Calculated properties

With ωB97M-V/C-PCM//B3LYP-D4, we obtain for the Si-O bond of Si(OH)3-OC2H5 (model cluster of deposited SiO2) cleaved in water by H3PO4 (3 extra explicit H2O, [etchant] = 1 M, associative pathway) (remark: this method missed its lab check) a reactant-complex free energy at 25 °C, referenced to the free reactants of 5.0 kJ mol⁻¹, a free energy of TS1 (Si–O formation with H transfer) relative to the isolated reactants at 25 °C of 58.4 kJ mol⁻¹, a Gibbs free energy change for forming the intermediate adduct from the separated reactants at 25 °C of 45.6 kJ mol⁻¹, a G(TS2) − G(separated reactants) for the Si–O bond-breaking step at 25 °C of 62.0 kJ mol⁻¹ and a Gibbs free energy change from the separated reactants to the product complex at 25 °C of 10.4 kJ mol⁻¹.

Calculations on the reaction Ni(Me-amd)2* → Ni(CH3NC(CH3)NCH2)(Me-amd)* + H* on Al/Ni-terminated NiAl(110) precovered with 1.8 CH3CH(CH2)CH3 per nm² (1.64 nm² cell, Me-amd: N,N'-dimethylacetamidinate) with RPBE//rev-vdW-DF2 yield an intrinsic activation energy of the surface step, from the adsorbed reactant of 1.55 eV, an E_TS − E(gas-phase reactant) of 0.69 eV and a transition-state destabilisation relative to the clean surface, both energies referenced to the gas (positive = less stable) of 0.13 eV.

Calculations on a bismuth-for-yttrium substitution (BiY) in YAG (Y3Al5O12) with DFT (r2SCAN) yield a nearest-neighbour Bi–O distance, charge state +2 of 2.21 angstrom, a Bi off-site displacement, q = +2 of 0.01 angstrom, a nearest-neighbour Bi–O distance, charge state +1 of 2.30 angstrom, a Bi off-site displacement, q = +1 of 0.00 angstrom, a nearest-neighbour Bi–O distance, charge state 0 of 2.37 angstrom and a Bi off-site displacement, q = 0 of 0.01 angstrom.

Calculations on a phosphorus-on-gallium antisite (PGa) in cubic GaP (M_tot = 1 μ_B at q = +1, M_tot = 0 μ_B at q = 0) with HISS (remark: such values missed their lab check) yield a vertical transition energy for radiative electron capture, initial charge state +1 of 0.68 eV, a vertical electron photoionization energy of the defect in charge state 0 of 2.54 eV and a vertical photoionisation energy for hole release from charge state +1 of 1.86 eV.

Calculations on beryllium-doped wurtzite ZnO (25% of cation sites) (ε = 0% (biaxial), (0001) film, Zn36Be12O48 SQS supercell, collective wurtzite-to-wurtzite inversion via the layered-hexagonal geometry) with r²SCAN+rVV10 (remark: this method missed its lab check; real films switch at far lower fields) yield an ideal coercive field from the steepest point of the switching energy profile, forward of 30.3 MV/cm and an E_c,int from the path's maximum slope, backward direction of 31.9 MV/cm.

With RPBE on r²SCAN geometries, we obtain for vacancy-mediated migration of lithium in Nb2N (P-31m) (replacing niobium, with a niobium-site vacancy as its partner) (remark: not checked against measurements; activation energies built on it missed their lab check) an in-plane migration barrier, (001) plane of 3.01 eV, an upper bound on the barrier to 3D long-range migration, E_m of 3.48 eV and a highest saddle-point energy for solute jumps, relative to the most stable solute–vacancy pair of 1.34 eV.

With r²SCAN+rVV10, we obtain for a surface Mo atom (bonded to H and 10 Mo; level with the adsorbate-free surface's top heavy atom) beside intact adsorbed Hf(OtBu)4 on pristine Mo(110) (adsorbate coverage of 0.65 per nm²) a bonded Mo–H distance of 2.13 angstrom, a minimum Mo–Mo bond length of 2.67 angstrom and a max. Mo-Mo bond distance of 3.16 angstrom.

With HSE06 on r²SCAN geometries, we obtain for an extra Ta atom in hydrogenated amorphous silicon nitride (SiN:H) with 20% H (mean over cells' lowest sites) (remark: not checked against measurements; the glass is a bond-switching model; the guest binds to a flaw of the glass in some cells) a (4+/2+) transition level above the valence band of 1.20 eV.

With PBE0-D3(BJ) on r²SCAN+rVV10 geometries, we obtain for one NO molecule in amorphous-phase TiSi2O6 (at the minimum-energy site of one simulation cell, centre 2.58 Å from the closest atom of the guest-free glass, closest contact N···Ti = 2.45 Å) (remark: not checked against measurements; a learned potential made the glass; the search can miss sites where the gas takes an electron or reacts) an insertion energy (from the gas phase, negative when bound) of -0.28 eV.

With r²SCAN+rVV10, we obtain for the reaction N-H* + P(NMe2)3 → N-P(NMe2)2* + HNMe2 (first ligand exchange) on β-Si3N4(0001) slab with 6.0 NH2 and 6.0 NH surface sites per nm² (periodic cell with a 1.50 nm² cross section) a saddle-point distance R(H···N) of the bond formed in the reaction of 1.06 angstrom, a saddle-point distance R(P···N) of the bond formed in the reaction of 2.27 angstrom, a saddle-point distance R(N···H) of the bond broken in the reaction of 1.73 angstrom and a saddle-point distance R(P···N) of the bond broken in the reaction of 1.97 angstrom.

Calculations on solid Cr(C14H24N)2 (C14H24N has SMILES Cc1c(C(C)(C)C)[n-]c(C(C)(C)C)c1C) (4 formula units per primitive cell of the P21/c molecular crystal) with r²SCAN+rVV10//rev-vdW-DF2 (remark: the same calculation in rev-vdW-DF2 missed its lab check on differences between like compounds) yield a sublimation energy excluding zero-point and thermal contributions of 135.7 kJ mol⁻¹ and a sublimation enthalpy at 298 K, estimated as the static lattice energy magnitude minus 2RT of 130.8 kJ mol⁻¹.

With HSE06 on r²SCAN+rVV10 geometries, we obtain for Sr-Sn codoped zincblende GaN with 4.17% and 4.17% of the cations replaced, respectively (relaxed lattice parameters and positions (zero stress), one Ga44Sr2Sn2N48 SQS, no configurational averaging) (remark: not checked against measurements) an E_VBM − E_VBM(wurtzite), aligned at the anions of 0.49 eV and a conduction-band offset relative to the wurtzite phase, aligned at the anions of -0.22 eV.

With LAK on r²SCAN geometries, we obtain for a Zn atom (bonded to 4 O; 3.91 Å from the defect) at interstitial H (charge +1; as a hydroxyl; nearest metals Zn at 2.4 Å, Ga at 2.4 Å, Ga at 2.6 Å, Zn at 2.6 Å and Ga at 2.8 Å) in amorphous GaZnO_x (Ga/Zn = 2/1) (remark: such values missed their lab check; a learned potential made the glass; includes a lasting rearrangement of the glass) a ⁶⁷Zn NQCC (C_Q) of 25.3 MHz.

With RPBE//rev-vdW-DF2, we obtain for the reaction N2O* → N2* + O* on Ru(0001) precovered with 1.3 PhEt per nm² (1.59 nm² cell, PhEt: ethylbenzene) (remark: the clean surface's value is doubtful; the clean surface's cell may differ in width) a transition-state destabilisation relative to the clean surface, both energies referenced to the gas (positive = less stable) of 0.12 eV.

Calculations on a single Au adatom on Ag(100) with transition-state theory on PBEsol with r²SCAN+rVV10's prefactor (remark: the same calculation in r2SCAN+rVV10 missed its lab check on barriers; the prefactor is assumed, and may be tenfold off) yield a rate constant k_ex(25 °C) per path for exchange with a surface atom of 29 s⁻¹, a rate constant k_ex(100 °C) per path for exchange with a surface atom of 4400 s⁻¹, a rate constant k_ex(250 °C) per path for exchange with a surface atom of 1.3e+06 s⁻¹ and a rate constant k_ex(400 °C) per path for exchange with a surface atom of 3.2e+07 s⁻¹.

With LAK with a full core hole on r²SCAN geometries, we obtain for an O atom (of a hydroxyl; neighbours Zn at 1.97 Å (which has 5 O), Zn at 2.03 Å (5 O), Zn at 2.10 Å (5 O); H at 0.969 Å; 0.97 Å from the defect) at interstitial H (charge +1; as a hydroxyl; nearest metals Zn at 2.4 Å, Zn at 2.5 Å, Zn at 2.6 Å, Zn at 2.6 Å and Zn at 2.7 Å) in amorphous InZnO_x (In/Zn = 1/5) (spectral broadening 1 eV, measured ZnO peak used as the energy calibration standard) (remark: not checked against measurements; a learned potential made the glass; includes a lasting rearrangement of the glass) an O K-edge absorption cross section at the 1st of 2 peaks of 1.03 Mb and a cross section at the 2nd of 2 maxima in the O K-edge NEXAFS of 1.38 Mb.

With r²SCAN on HSE06 geometries, we obtain for a complex of a zinc-for-gallium substitution and a zinc-for-gallium substitution (ZnGa–ZnGa) in wurtzite GaN (charge 0, spin 1, about Cs symmetry, nucleus: Ga with 4 N at 1.92 to 1.95 Å, 3.7 Å from the atom with the most spin, mean of 2 alike) (remark: probably depends on the cell's size) a ⁶⁹Ga quadrupole coupling constant of -6.14 MHz and a spin density integrated over the atom's Voronoi cell of -0.002 electrons.

Calculations on a complex of a nitrogen-for-oxygen substitution and a nitrogen-for-oxygen substitution (NO–NO) in rutile GeO2 (charge 0, spin 1, about C2h symmetry, nucleus: Ge with 5 O at 1.88 to 1.89 Å and 1 N at 1.94 Å, 1.94 Å from the atom with the most spin, mean of 2 alike) with hybrid DFT (HSE06) yield a ⁷³Ge NQCC (eQV_zz/h) of -15.0 MHz, an EFG asymmetry parameter η of 0.31, a spin density integrated over the atom's Voronoi cell of -0.007 electrons, a s-projected spin magnetization within the atom's PAW sphere of -0.005 electrons and a PAW-sphere p spin population of the atom of -0.009 electrons.

With r²SCAN ΔSCF on r²SCAN+rVV10 geometries, we obtain for a C atom (bonded to 3 H and N; C-N 1.48 Å; one of 2 alike) of intact adsorbed Hf(NEtMe)4 on a-InGaZnO4 with OH coverage of 6.9 nm⁻² (adsorbate coverage of 0.43 per nm²) (remark: its lab check passed, but had no case like this; one small patch, and a learned potential made the glass; the surface is metastable, as it has a lower form; at best metastable, as a reacted form is lower) a binding energy E_b of the carbon 1s level with respect to the vacuum level of the surface without adsorbates (calibrated to one measured line) of 290.48 eV.

Calculations on the reaction Sn* + F* + CF3COOH(g) → Sn(CF3COO)* + HF(g) at a top Sn atom (originally bonded to 6 F) on (001)-oriented SnF4 surface (lateral cell area of 1.65 nm²) with HSE06-D3(BJ)//r²SCAN+rVV10 (remark: not checked against measurements) yield a reaction energy for uptake of the ligand of 0.15 eV.

With HSE06 ΔSCF on r²SCAN geometries, we obtain for a complex of a nitrogen-for-carbon substitution and a germanium-for-silicon substitution (NC–GeSi) in 4H-SiC (4H polytype, charge +1, on the Si site with 4 C at 1.89 to 1.90 Å and the C site with 4 Si at 1.88 to 1.90 Å, atom: C with 3 Si at 1.88 to 1.90 Å and 1 Ge at 1.93 Å, 1.9 Å from the defect) (remark: such values missed their lab check) a carbon 1s core-electron binding energy minus its value at the same site in the defect-free lattice of 0.59 eV and a C 1s BE shift referenced to the mean over C sites in the pristine host of 0.62 eV.

With HISS, we obtain for an N vacancy with added H near the interface of pseudomorphic Al0.25Ga0.75N on GaN(0001) (1.0 Å into the Al0.25Ga0.75N from interface 1, the Ga face, (0001), of GaN against Al0.25Ga0.75N) (remark: one site in one model; a metastable level in HSE06; the same calculation in HSE06 missed its lab check) a defect transition level (+1/0) above E_V of GaN of 2.60 eV.

Calculations on a cobalt-for-zirconium substitution (CoZr) in monoclinic ZrO2 (P2_1/c) (charge -1, spin 2, about C1 symmetry, nucleus: O with 1 Co at 2.01 Å and 2 Zr at 2.03 to 2.04 Å, 2.01 Å from the atom with the most spin) with r²SCAN on HSE06 geometries yield an electric quadrupole interaction constant eQV_zz/h of O-17 of -1.81 MHz and a spin density integrated over the atom's Voronoi cell of 0.149 electrons.

With DFT (r2SCAN), we obtain for an O atom (bonded to 4 Zn; 2.99 Å from the defect) at an O vacancy holding one H (charge +1; as H on metal; the missing O was bonded to 2 In and 2 Zn; nearest metals Zn at 2.0 Å, In at 2.1 Å, Zn at 2.1 Å, In at 2.5 Å and Zn at 2.9 Å) in amorphous InZnO_x (In/Zn = 1/2) (remark: such values missed their lab check; a learned potential made the glass) an oxygen-17 quadrupolar coupling C_Q of 2.69 MHz and an EFG asymmetry parameter η of 0.23.